formula	system	method	remark	electron Schottky barrier shift (positive if the effective work function rises) [eV]
N vacancy in a stack of orthorhombic Hf0.5Zr0.5O2 between TiN(111) electrodes	1.2 Å inside the electrode from interface 1, at a site bonded to 6 Ti, 6.3×10¹³ per cm²	DFT (r2SCAN)	one site in one model; the oxide holds a little charge at the Fermi level; only its sign was checked against measurements	0.00
N on O's site in a stack of amorphous HfO2 between W(110) electrodes	1.1 Å from the electrode's outer plane at interface 1, at a site bonded to 1 Hf + 3 W, 8.8×10¹³ per cm²	LAK	one site in one model; only its sign was checked against measurements	0.08
O on N's site in a stack of monoclinic HfO2(001) between TaN(001) electrodes	4.3 Å inside the electrode from interface 1, at a site bonded to 6 Ta, 7.5×10¹³ per cm²	DFT-PBEsol	one site in one model; includes a wider rearrangement of the stack; only its sign was checked against measurements	-0.01
O on N's site in a stack of monoclinic HfO2(010) between TiN(001) electrodes	in the electrode's outer plane at interface 1, at a site bonded to 5 Ti, 9.4×10¹³ per cm²	hybrid DFT (HSE06)	one site in one model; only its sign was checked against measurements	-0.07